Calculated properties

Formula & Space group & Case & Theory & Result \\
\hline
cubic NiCu₇ & Fm-3m, #225 & - & PBEsol & unit-cell parameter a 7.102 Å; theoretical density 9.338 g/cm3; ⟨dNN⟩ 2.511 Å; d_min(Ni–first shell) 2.511 Å; longest Ni–X distance (X = first-shell neighbor) 2.511 Å \\
monoclinic InScLa₂O₆ & P2₁/c, #14 & - & PBE & atomic volume 14.0 Å3/atom \\
rhombohedral ordered In₀.₅Ga₀.₅P₀.₅As₀.₅ & R3m, #160 & on the lattice of InGaPSb & PBE & stiffness matrix element C44 27.42 GPa \\
Janus SnSSe & P3m1 & +3.6% uniaxial strain along [11-20] & PBE+D3(BJ) & softest optical mode frequency at q = 0 (negative if unstable) 136.7 cm⁻¹ \\